rhombohedral Zn<sub>8</sub>Se<sub>4</sub>Te<sub>3</sub>S (R3m) / Stillinger-Weber (force field) / single-crystal elastic constant C44: 29.55 GPa / highest Gamma-point phonon wavenumber of the calculated cell: 405.5 cm^-1 / formation energy referenced to the R3m phases of Zn<sub>2</sub>SeTe and Zn<sub>2</sub>SeS: 10.55 meV per atom / ν<sub>H</sub>: 0.315 / speed of sound (longitudinal, polycrystalline): 4.890 km/s / v<sub>t</sub> (polycrystal): 2.540 km/s
tetragonal Nb<sub>8</sub>V (I4/mmm), neutral niobium vacancy (8-fold site), supercell size: 27 atoms / DFT (r2SCAN) / average outward relaxation of the first-neighbor shell around the defect: -0.113 Å / largest host-atom relaxation distance: 0.146 Å
geikielite (MgTiO3) (R-3), (10-11) surface, 12.5 Å film / r²SCAN+D3(BJ) / ionisation energy: 6.50 eV
monoclinic MnFeS<sub>3</sub>(110) surface (P2<sub>1</sub>/m), thickness t = 11.2 Å / PBEsol+DMFT / maximum dynamically screened moment of a d shell in the paramagnetic state: 3.534 μ_B / largest instantaneous d-electron local moment: 3.708 μ_B
trigonal Cd<sub>3</sub>Hg<sub>2</sub>ZnS<sub>6</sub> (P3m1), iodine substitutional on sulfur (next to 4 Cd), 1 in every 18 substituted / hybrid DFT (HSE06) / calculated maximum gap around the Fermi energy: 0.984 eV / calculated gap between the highest occupied and lowest unoccupied levels: 0.000 eV
monoclinic HfZrS<sub>2</sub>Se<sub>2</sub> (C2/m), two-dimensional (2D) nanosheet, 1-layer slab / r²SCAN+rVV10 / electron affinity (EA): 5.15 eV
CaSe2O5 (C2/c), neutral Cu interstitial, 32-atom cell, from the pure elements / hybrid DFT (HSE06) / ΔE<sub>f</sub>: 1.61 eV
trigonal MgZn<sub>5</sub>Se<sub>4</sub>Te<sub>2</sub> (P31m) / DFT (PBEsol) / lowest zone-centre optic mode frequency (negative when imaginary): 46.78 cm^-1
Co3Pt2NiSi3 (P3m1) / hybrid DFT (HSE06) / near-Fermi-level density of states (DOS, window half-width ≈ 0.2 eV): 0.266 states/eV per atom
L12 Pt3Ag (Pm-3m), Au substituting for Pt, 1 in 24 / BEEF-vdW / near-Fermi-level density of states (DOS, window half-width ≈ 0.4 eV): 0.866 states/eV per atom
cubic Sr<sub>3</sub>MgP (Pm-3m), neutral strontium vacancy, supercell size: 40 atoms / DFT (r2SCAN) / average outward relaxation of the first-neighbor shell around the defect: 0.039 Å / largest host-atom relaxation distance: 0.247 Å
trigonal Al<sub>3</sub>BN<sub>2</sub>P<sub>2</sub>(11-20) surface (P3m1), thickness t = 8.2 Å / r²SCAN+D3(BJ)-ATM / electron affinity (EA): 3.49 eV